Computed values

Compound; Space group; Theory; Result
Zn2SiO4; Pnma; r2SCAN + spin-orbit coupling; "spin splitting of the valence band 0.00 meV; spin-splitting coefficient αVB 0.00 eV Å; energy separation of the spin-split conduction bands 0.00 meV; spin-splitting coefficient α for conduction electrons 0.00 eV Å"
K2PtRh2O6; C2/m; r2SCAN + spin-orbit coupling; "spin splitting of the valence band 0.00 meV; spin-splitting coefficient αVB 0.00 eV Å; energy separation of the spin-split conduction bands 0.00 meV; spin-splitting coefficient α for conduction electrons 0.00 eV Å"
K2LiGeBr5; Cmc21; r2SCAN + spin-orbit coupling; "spin splitting of the valence band 0.00 meV; energy separation of the spin-split conduction bands 0.00 meV"
PbHCl3; P-1; r2SCAN + spin-orbit coupling; "spin splitting of the valence band 0.00 meV; spin-splitting coefficient αVB 0.00 eV Å; energy separation of the spin-split conduction bands 0.00 meV; spin-splitting coefficient α for conduction electrons 0.00 eV Å"
Tl6SI4; P4/mnc; r2SCAN + spin-orbit coupling; "spin splitting of the valence band 0.00 meV; spin-splitting coefficient αVB 0.00 eV Å; energy separation of the spin-split conduction bands 0.00 meV; spin-splitting coefficient α for conduction electrons 0.00 eV Å"
C10H14Cl4; P21; r2SCAN + spin-orbit coupling; "spin splitting of the valence band 0.00 meV; energy separation of the spin-split conduction bands 0.00 meV"
Cs2Tl4O7; P-31m; r2SCAN + spin-orbit coupling; "spin splitting of the valence band 0.00 meV; spin-splitting coefficient αVB 0.00 eV Å; energy separation of the spin-split conduction bands 0.00 meV; spin-splitting coefficient α for conduction electrons 0.00 eV Å"
Ba2MgAsP; Cmc21; r2SCAN + spin-orbit coupling; "spin splitting of the valence band 0.00 meV; spin-splitting coefficient αVB 0.18 eV Å; energy separation of the spin-split conduction bands 0.00 meV"
Cs2CdBr3Cl; Immm; r2SCAN + spin-orbit coupling; "spin splitting of the valence band 0.00 meV; spin-splitting coefficient αVB 0.00 eV Å; energy separation of the spin-split conduction bands 0.00 meV; spin-splitting coefficient α for conduction electrons 0.00 eV Å"
BaLu2O4; Cmcm; r2SCAN + spin-orbit coupling; "spin splitting of the valence band 0.00 meV; spin-splitting coefficient αVB 0.00 eV Å; energy separation of the spin-split conduction bands 0.00 meV; spin-splitting coefficient α for conduction electrons 0.00 eV Å"
LiCoSe2; P-3m1; r2SCAN + spin-orbit coupling; "spin splitting of the valence band 0.00 meV; spin-splitting coefficient αVB 0.00 eV Å; energy separation of the spin-split conduction bands 0.00 meV; spin-splitting coefficient α for conduction electrons 0.00 eV Å"
K2Na3InCl6; C2/m; r2SCAN + spin-orbit coupling; "spin splitting of the valence band 0.00 meV; spin-splitting coefficient αVB 0.00 eV Å; energy separation of the spin-split conduction bands 0.00 meV; spin-splitting coefficient α for conduction electrons 0.00 eV Å"